Crystal; Space group; Method; Formation energy from the elements [eV per atom]
SnZnBaSe4; #43; r2SCAN; -1.16
Ge2Bi5; #12; r²SCAN+rVV10; 0.10
Cr2SrTe4; #74; r²SCAN+rVV10; -0.80
W7Ge3; #164; r2SCAN; 0.11